DFT results

Formula	Space group	System	Functional	Remark	Result
(100) Ag5 Sn1 surface	#65	thickness t = 8.4 Å	PET-OMat-S (machine-learned potential)	-	surface energy 0.73 J/m²
TiMnIrSn	F-43m	-	PET-OMat-S (machine-learned potential)	-	volume 15.1 Å³ per atom
Ge2 Ir3 Mn3 Si1 Zr3	#44	-	SevenNet-l3i5 (machine-learned potential)	doubtful: it relaxed to a cell whose proportions differ from the given one's by over 8%	shear modulus (Hill average) 42.93 GPa; Young's modulus (Hill average) 117.0 GPa; highest zone-centre vibration of the computed cell 268.2 cm⁻¹; energy of mixing from ZrMnIrGe and ZrMnIrSi in the F-43m structure -3.351 meV/atom; Poisson's ratio (Hill average) 0.362; longitudinal speed of sound in a polycrystal 4.254 km/s
(110) Ir2 Rh1 Te6 surface	#12	thickness t = 7.9 Å	PET-OMat-S (machine-learned potential)	-	surface energy 0.85 J/m²